DFT results

We ran r²SCAN+D3(BJ)-ATM+SOC on a Hf_Zr center (15-fold site) in Zr5Ge3 (No. 193) (site fraction 1/20) (remark: doubtful: it includes the strain energy of another functional's geometry) and found that its substitution energy E_sub is 0.26 eV.

When the (110) surface plane of Ir2PdGa3 (No. 123) (6.2 Å thick) is calculated with DFT-HSE06 (remark: doubtful: it includes the strain energy of another functional's geometry), the surface formation energy is 1.63 J/m^2.

When the (100) surface plane of Sr2CdSb2 (No. 36) (9.5 Å thick) is calculated with DFT-HSE06, the calculated lowest direct band-gap energy E_dir is 1.047 eV.

When a neutral Y_i center in Y2TeSe (No. 194) (32-atom simulation cell, with respect to the elemental phases) is calculated with DFT-PBEsol, the energy of formation is 4.05 eV.

When a S_P center in Zr4CuP (No. 124) (site fraction 1/4) is calculated with PET-OMAD-S (machine-learned potential), the substitution energy E_sub is -0.22 eV.

When the (001) surface plane of IrNi2 (No. 139) (10.3 Å thick) is calculated with OFR2, the calculated band gap E_g is 0.00 eV.

We ran PET-OMAD-S (machine-learned potential) on TaWAs2 (No. 38) and found that its bulk modulus is 188 GPa.

We ran DFT-r2SCAN on the (0001) surface plane of Ir3Rh (No. 194) (6.6 Å thick) and found that its mean nearest-neighbor separation is 2.684 Å, its slab thickness between the outermost nuclei is 4.392 Å and its minimum atomic pair distance r_min is 2.682 Å.

We ran r²SCAN+D3(BJ) on TaMoS4 (Pc) and found that its mean atomic volume is 18.5 Å³/atom.

When Sc2Pd (No. 227) is calculated with vdW-DF3-opt1, the formation energy per atom is -0.68 eV per atom.

When the (11-20) surface plane of CrIr2Pd (No. 166) (13.4 Å thick) is calculated with DFT-PBEsol, the calculated band gap E_g is 0.00 eV.

When the (100) surface plane of Fe5Ga (No. 65) (3.9 Å thick) is calculated with r²SCAN+SOC, the workfunction is 4.58 eV.